{"compound": "TiPd2In (110)", "space_group": "#225", "system": "9.0 Å film", "method": "r²SCAN", "γ_surf [J/m^2]": 1.42}
{"compound": "MgNiIn (010)", "space_group": "#62", "system": "6.4 Å film", "method": "SevenNet-l3i5 (machine-learned potential)", "γ_surf [J/m^2]": 0.71}
{"compound": "InGaS2", "space_group": "P21/m", "system": "(100) surface, 12.7 Å film", "method": "LDA", "remark": "doubtful: it includes the strain energy of another functional's geometry", "γ_surf [J/m^2]": 0.18}
{"compound": "ordered In0.5Al0.5Se (001)", "space_group": "#15", "system": "12.3 Å film", "method": "HSE06", "γ_surf [J/m^2]": 0.40}